We ran PET-MAD-S 1.6+D3(BJ) (machine-learned potential) on BSeF (Amm2) and found that its volume is 19.7 Å3/atom.